Simulation summary

When the reaction N2H4* → 2 NH2* on Ru(0001) precovered with 5.9 NH per nm² (1.02 nm² cell) is calculated with harmonic transition-state theory on rev-vdW-DF2 (remark: this method missed its lab check on clean surfaces' barriers), the log10 of the forward rate constant in s⁻¹ (200 °C) is 10.6, the log10 of the forward rate constant in s⁻¹ (300 °C) is 11.0 and the log10 of the forward rate constant in s⁻¹ (400 °C) is 11.4.
When gaseous InH2(NHtBu) (name: (tert-butylamido)dihydridoindium) is calculated with ωB97X-D3(BJ), the In-H distance (center to ligand) is 1.709 Å, the In-N distance is 2.007 Å, the H-In-H angle is 127 degrees, the smallest H-In-N angle is 112 degrees and the largest H-In-N angle is 121 degrees.
When the vacancy–fluorine complex (V_Si–F_O) in alpha-quartz silicon dioxide (P3₂21) (charge 0, spin 1/2, about C1 symmetry, nucleus: Si with 4 O at 1.61 to 1.65 Å, 1.65 Å from the atom with the most spin) is calculated with DFT-HSE06 (remark: the isotropic part lacks core polarization), the principal ²⁹Si hyperfine value (smallest in size) is 41.2 MHz, the principal ²⁹Si hyperfine value (middle in size) is 44.7 MHz and the principal ²⁹Si hyperfine value (largest in size) is 45.2 MHz.
We ran r2SCAN+rVV10 on SiMe3(NHSiMe3) adsorbed on bare Mo(110) (molecular adsorption, coverage 0.89 nm⁻²) and found that its net Bader charge on the adsorbate is -0.17 e and its work function change on adsorption is -1.41 eV.
When SiF₂/Si(100)-p(2×2), clean surface with buckled dimers (molecular adsorption, coverage 0.85 nm⁻²) is calculated with r2SCAN+rVV10, the deformation energy of the surface is 0.92 eV, the deformation energy of the adsorbate is 0.02 eV, the interaction energy of the deformed adsorbate and surface is -3.40 eV, the nonlocal dispersion term of the adsorption energy is -0.17 eV, the zero-point energy change on adsorption is 0.06 eV and the highest harmonic wavenumber of the adsorbate is 908 cm-1.
We ran r2SCAN+rVV10 on the reaction Hf(NMe2)4 → Hf(NMe2)3* + NMe2* (Hf(NMe2)4 = tetrakis(dimethylamido)hafnium) at a full inhibitor layer of aniline (bound by aniline → aniline*; 1.8 per nm²) on bare (111) face of platinum (surface cell area 1.67 nm²) (remark: an unconfirmed saddle; the inhibitors move aside, over an unknown barrier) and found that its Bader charge of the reacting Pt atom at the transition state is 0.15 e, its Bader charge of the reacting Hf atom at the transition state is 2.40 e and its Bader charge of the reacting N atom at the transition state is -1.03 e.
We ran HSE06-D3(BJ)//r2SCAN+rVV10 on the etch step CH2F2(g) → CH2F (on 1 O and 1 Sr) + F (on 2 Sr) (CH2F2 breaking its C-F bond) on SrO termination of the clean tetragonal SrTiO₃(001) surface (1.21 nm² supercell) (remark: not checked against measurements) and found that its activation barrier (from the adsorbed state) is 2.16 eV, its transition-state energy (relative to the separated reactants) is 1.63 eV and its reverse barrier is 3.96 eV.
We ran HSE06 on r2SCAN geometries on an O atom (bonded to 3 In and 1 Zn; 3.89 Å from the defect) at an O vacancy (charge +2; the missing O was bonded to 3 In and 1 Zn; nearest metals In at 2.5 Å, In at 2.5 Å, In at 2.6 Å, Zn at 2.7 Å and In at 3.3 Å) in amorphous phase of In-Ga-Zn-O with 10:1:1 cation stoichiometry (remark: such values missed their lab check; a learned potential made the glass) and found that its quadrupole coupling C_Q of ¹⁷O is 1.90 MHz.
We ran transition-state theory on optB88-vdW//r2SCAN+rVV10 on the reaction O-H* + HfCl4 → O-HfCl3* + HCl at a full inhibitor layer of trimethoxy(propyl)silane (bound by Si(nPr)(OMe)3 + H* → SiC5H13O2* + CH4O; 2.0 per nm²) on OH-terminated amorphous TiO₂ (4.1 OH nm⁻²) (1.46 nm² surface unit cell, gas-phase pressure of 10 Pa) (remark: not checked against measurements; from a constrained structure, not a true saddle; one patch of a glass that a learned potential made; the rate leaves out the wait in a deeper state, so may be far too fast; the top may be a constrained point on the way into the layer; with estimated vibrations) and found that its log10 of the net rate per site in s⁻¹, ignoring competing reactions (150 °C) is 2.7, its log10 of the net rate per site in s⁻¹, ignoring competing reactions (250 °C) is 3.5 and its log10 of the net rate per site in s⁻¹, ignoring competing reactions (350 °C) is 2.8.
When gaseous Zr(MeCp)(NEt2)3 is calculated with PBE0-D3(BJ), the shortest Zr-C distance (centre to ligand) is 2.555 Å, the longest Zr-C distance (centre to ligand) is 2.572 Å, the shortest Zr-N distance (centre to ligand) is 2.053 Å, the longest Zr-N distance (centre to ligand) is 2.079 Å, the intrinsic atomic orbital charge on the central Zr is 1.35 e and the Bader charge on the central Zr is 2.32 e.
We ran DFT-r2SCAN on NbNi3 (Pmmn) (r2SCAN structure, axes a < c < b) and found that its ballistic conductance per area (across the (001) plane) is 0.362 ×10¹⁵ S/m², its ballistic conductance per area (across the (100) plane) is 0.616 ×10¹⁵ S/m², its ballistic conductance per area (across the (010) plane) is 0.666 ×10¹⁵ S/m², its ballistic conductance per area (across the (110) plane) is 0.609 ×10¹⁵ S/m², its ballistic conductance per area (across the (101) plane) is 0.541 ×10¹⁵ S/m² and its ballistic conductance per area (across the (011) plane) is 0.538 ×10¹⁵ S/m².
We ran rev-vdW-DF2 on an adlayer of acac on Si-terminated CoSi2(111) (1.12 nm² cell, acac: acetylacetonate) (remark: the surface itself rearranges; the thin slab's top layer has slid) and found that its work function (4.5 per nm²) is 3.26 eV, its mean Bader charge per adsorbate (4.5 per nm²) is -1.01 e, its work function (5.4 per nm²) is 3.54 eV and its mean Bader charge per adsorbate (5.4 per nm²) is -0.94 e.
We ran r2SCAN-D4//ωB97X-D3(BJ) on the electron-induced cleavage of a free Al(SiH₃)₂ molecule into neutral Al(SiH₃), the SiH₃⁺ fragment ion and 2 outgoing electrons (remark: not checked against measurements) and found that its thermochemical threshold energy at 0 K is 10.21 eV.
When an O atom (bonded to 2 Si at 1.61 to 1.62 Å with an angle of 170°; 2.3 Å from the defect's centre; 2.1 Å into the amorphous SiO2 from the interface) at an O vacancy (charge 0; 0.2 Å into the amorphous SiO2 from the interface) in a stack of SiO₂/Si(001) (model 2) is calculated with DFT-HSE06 (remark: one small model of the interface), the intrinsic-atomic-orbital (IAO) charge of O (ground state) is -0.93 e.
We ran HSE06 on r2SCAN+rVV10 geometries on 2H-MoSe2 (P63/mmc) with Ta on 12.5% of the Mo sites (2.0×10²¹ cm⁻³) (bulk layered crystal, periodic array of neutral dopants, at the undoped r2SCAN+rVV10 lattice, no spin-orbit coupling) (remark: not checked against measurements) and found that its Fermi level below the valence band edge (undoped host with as many holes in rigid bands) is 0.461 eV and its density of states at the Fermi level (undoped host with as many holes in rigid bands) is 1.3e+22 per eV per cm³.
When single Sb atom on freestanding pristine monolayer MoS₂ in the 1H phase is calculated with HSE06+rVV10 on r2SCAN+rVV10 geometries (remark: the same calculation in r2SCAN+rVV10 missed its lab check), the binding energy (at its deepest site, against the free atom, positive if bound) is 0.30 eV and the energy relative to the free atom (at the transition state for passing through) is 5.09 eV.
When Ta4/Cu(111) (putative global minimum, unreacted with the surface) is calculated with RPBE (remark: the same calculation in r2SCAN+rVV10 missed its lab check; rests on an intact structure that is metastable against reacting with the surface), the energy to detach one atom as an isolated adatom is 2.84 eV.
When the reaction Rh(Me-amd)(CO)2* + H* → Rh(CO)2* + HMe-amd* on Si-terminated MnP-type RhSi(011) (axes b < a < c) (HMe-amd: N,N'-dimethylacetamidine, Me-amd: N,N'-dimethylacetamidinate) is calculated with rev-vdW-DF2, the Rh-N distance in the transition state (breaking bond) is 2.33 Å, the N-H distance in the transition state (forming bond) is 1.64 Å, the magnitude of the transition state's imaginary frequency (rigid slab) is 146 cm-1, the net Bader charge on the adsorbate in the transition state is -0.79 e and the zero-point correction to the forward barrier is -0.05 eV.
When P21/c-phase ZrO₂ doped with tin (3.12% of cations) and containing uncompensated oxygen vacancies (1.56% of oxygen sites) (fully relaxed Zr₃₁SnO₆₃ supercell, one special quasi-random structure) is calculated with DFT-r2SCAN (remark: not checked against measurements), the shortest edge of the pseudocubic cell is 5.139 Å, the middle edge of the pseudocubic cell is 5.237 Å and the longest edge of the pseudocubic cell is 5.324 Å.
When gaseous SbCl(NMe2) (name: chloro(dimethylamido)antimony) is calculated with ωB97M-V//ωB97X-D3(BJ) (remark: not checked against measurements), the adiabatic ionization energy is 6.86 eV.
When the gas-phase reaction TiCp2Me2 + SiH4 → TiCp2HMe + SiH3Me is calculated with ωB97M(2)//PBE0-D3(BJ) (remark: not checked against measurements), the activation enthalpy at 298 K (one step, from separated reactants) is 107.8 kJ/mol.
We ran r2SCAN+rVV10 on one lead atom on an unsupported, defect-free monolayer of GaSe (relaxed adsorbed position, 64 atoms per periodic cell of the sheet) and found that its highest filled level relative to the vacuum (on the atom's side) is -4.20 eV and its lowest empty level relative to the vacuum (on the atom's side) is -3.51 eV.
We ran detailed balance with unit sticking on RPBE//rev-vdW-DF2 on CoCl2 adsorbed on Co(0001) (remark: the same calculation in rev-vdW-DF2 missed its lab check on binding energies) and found that its log10 of the desorption rate constant in s⁻¹ (200 °C) is -3.5, its log10 of the desorption rate constant in s⁻¹ (300 °C) is 0.0 and its log10 of the desorption rate constant in s⁻¹ (400 °C) is 2.5.
When the reaction [C5H7O2]* + MoO2Br2 → Br* + [C5H7O2]MoO2Br at a full inhibitor layer of acetylacetone (enol) (bound by Hacac + NH2* → C5H7O2* + NH3; 3.4 per nm²) on amorphous Si₃N₄, surface groups: 4.3 NH₂/nm² + 4.3 NH/nm² (1.16 nm² surface unit cell, gas-phase pressure of 10 Pa) is calculated with transition-state theory on optB88-vdW//r2SCAN+rVV10 (remark: not checked against measurements; a higher saddle may lie on the way; its edge-sharing tetrahedra may be unusually reactive; one patch of a glass that a learned potential made; the slab has a lower form; with estimated vibrations), the log10 of the rate constant of the reaction from the adsorbed state in s⁻¹ (400 °C) is -12.2.